First-principles data

Formula  Space group  Case  Method  Remark  Result
low-density a-InGaZnO₄ model with ρ = 5.24 g·cm⁻³  -  O atom (neighbours Ga at 1.81 Å (which has 4 O), Zn at 1.99 Å (4 O), Zn at 2.05 Å (4 O), Zn at 2.06 Å (3 O); 2.8 Å from the defect) at an O vacancy holding one H (charge +1; as H on metal; the missing O was bonded to 1 Ga and 2 Zn; nearest metals Ga at 1.9 Å, Zn at 2.1 Å, Zn at 2.2 Å, Zn at 3.0 Å and Ga at 3.0 Å)  HSE06 ΔSCF on r2SCAN geometries  not checked against measurements; a learned potential made the glass; includes a lasting rearrangement of the glass; without the cell's charged background, about 0.2 eV higher per unit of positive charge  XPS chemical shift ΔEb of the O 1s level relative to its mean in the defect-free film 0.95 eV
sapphire (Al₂O₃)  -  Co at the Al position (Co_Al), charge 0, atom: O with 3 Al at 1.86 to 1.98 Å and 1 Co at 1.93 Å, 1.9 Å from the defect  HSE06 ΔSCF on r2SCAN geometries  such values missed their lab check  O 1s core-level shift relative to the perfect crystal 0.08 eV
tetragonal SrTiO3  I4/mcm  La on Sr's site, charge +1, atom: O with 2 Ti at 1.96 to 1.99 Å, 1 La at 2.58 Å and 3 Sr at 2.73 to 2.97 Å, 2.6 Å from the defect  r2SCAN ΔSCF  such values missed their lab check  O 1s core-level shift relative to the same site in the perfect crystal 0.04 eV; O 1s BE shift referenced to the mean over O sites in the pristine host 0.04 eV; initial-state contribution to the O 1s core-level shift relative to the same site in the perfect crystal 0.05 eV; final-state relaxation contribution to the O 1s BE shift from the perfect-lattice value at the same site -0.01 eV
amorphous mixed oxide of indium, gallium and zinc in the atomic proportions 1:4:1  -  O atom (neighbours Ga at 1.83 Å (which has 4 O), Ga at 1.92 Å (4 O), Ga at 2.15 Å (5 O)), non-defective cell, melt-quench realization 2  r2SCAN ΔSCF  not checked against measurements; a learned potential made the glass  XPS chemical shift ΔEb of the O 1s level relative to its mean in the defect-free film 0.12 eV
amorphous-phase In₂O₃  -  O atom (neighbours In at 2.03 Å (which has 4 O), In at 2.09 Å (5 O), In at 2.17 Å (5 O); 3.52 Å from the defect) at interstitial H (charge -1; as H on metal; nearest metals In at 1.8 Å, In at 2.0 Å, In at 3.1 Å, In at 3.4 Å and In at 3.4 Å)  LAK ΔSCF on r2SCAN geometries  not checked against measurements; a learned potential made the glass; usually not the lowest form at this charge; includes a lasting rearrangement of the glass; without the cell's charged background, about 0.2 eV higher per unit of positive charge  XPS chemical shift ΔEb of the O 1s level relative to its mean in the defect-free film -0.22 eV
amorphous Ga-Zn-O with Ga:Zn = 2:1  -  O atom (of those within 4 Å) whose 1s level changes most at an O vacancy holding one H (charge -1; with two electrons trapped on metals)  HSE06 ΔSCF on r2SCAN geometries  not checked against measurements; a learned potential made the glass; without the cell's charged background, about 0.2 eV higher per unit of positive charge; some sites include a lasting rearrangement of the glass; most sites are probably less stable than at charge +1  site-averaged O 1s CLS (6 sites, site BE minus mean O BE in the defect-free film) -0.40 eV; lowest O 1s core-level shift among 6 sites, relative to the mean O 1s binding energy of the defect-free film -1.03 eV; ΔBE(O 1s) relative to the O mean in the defect-free film (max of 6 sites) 0.64 eV
amorphous In-Ga-Zn oxide (In:Ga:Zn = 2:1:1)  -  O atom (neighbours Ga at 1.83 Å (which has 4 O), In at 2.13 Å (5 O), In at 2.16 Å (5 O)), defect-free, quenched sample 7  r2SCAN ΔSCF  not checked against measurements; a learned potential made the glass  XPS chemical shift ΔEb of the O 1s level relative to its mean in the defect-free film -0.11 eV
hydroxylated hexagonal La₂O₃(0001) (10.0 OH/nm²)  -  surface O atom (bonded to 2 H and 2 La; donating an H bond to O, donating an H bond to S; 0.1 Å above the adsorbate-free surface's top heavy atom) beside reacted EtSH (split into C2H5S (on La) and H (on O)), θ = 0.83 nm⁻²  PBEsol ΔSCF on r2SCAN+rVV10 geometries  its lab check passed, but had no case like this; one of several forms of this termination; the surface is metastable, as it has a lower form; the substrate's O line converged slowly; other products may be lower; a little less sure, as it converged slowly  ΔBE(O 1s) vs. the substrate peak 3.57 eV
(101) surface of α-cristobalite SiO₂ bearing 2.4 trimethylsiloxy and 2.4 OH groups per square nanometer  -  O atom (in C3H6O; bonded to C, and to Si of the surface) of reacted acetone (turned into C4H9O (with CH3 from the slab, on Si)), θ = 0.61 nm⁻²  HSE06 ΔSCF on r2SCAN+rVV10 geometries  not checked against measurements; one of several forms of this termination; other products may be lower  core-level O 1s binding-energy shift (relative to O bonded to C in gaseous acetone) -1.57 eV
amorphous mixed oxide of indium, gallium and zinc in the atomic proportions 5:1:6  -  O atom (neighbours Ga at 1.91 Å (which has 4 O), Zn at 2.01 Å (4 O), In at 2.26 Å (5 O), In at 2.28 Å (5 O); 2.14 Å from the defect) at an O vacancy (charge +2; the missing O was bonded to 1 In, 1 Ga and 2 Zn; nearest metals Zn at 2.0 Å, Ga at 2.1 Å, In at 2.3 Å, Zn at 2.8 Å and Zn at 3.0 Å)  HSE06 ΔSCF on r2SCAN geometries  not checked against measurements; a learned potential made the glass; without the cell's charged background, about 0.2 eV higher per unit of positive charge  XPS chemical shift ΔEb of the O 1s level relative to its mean in the defect-free film 1.37 eV
SiO₂ on (001) silicon (model 2)  -  O atom (bonded to 2 Si at 1.62 to 1.64 Å with an angle of 137°; 2.7 Å from the defect's centre; 0.6 Å into the amorphous SiO2 from the interface) at interstitial H (charge +1; 1.9 Å into the Si from the interface) in a stack  HSE06 ΔSCF  atoms' shifts narrowly missed their lab check; one small model of the interface  O 1s core-level shift relative to the same atom in the defect-free structure 0.89 eV
HfO2/SiO2 on Si(001)  -  O atom (bonded to 4 Hf at 2.11 to 2.33 Å; 1.9 Å into the amorphous HfO2 from the SiO2/HfO2 interface nearest the channel's upper face) in a stack  PBEsol ΔSCF on HSE06 geometries  atoms' shifts narrowly missed their lab check; one small model of the interface; a final state kept from drawing electrons into an empty level; includes this model's interface dipole  shift in oxygen 1s binding energy from the average for atoms inside the amorphous SiO₂ layer atop the channel -1.16 eV; O 1s ΔBE (initial-state part, ref. mean BE inside a-SiO₂ on the top side of the channel) 0.06 eV; final-state shift ΔE_final(O 1s) from the mean line inside the a-SiO₂ on the upper channel surface -1.22 eV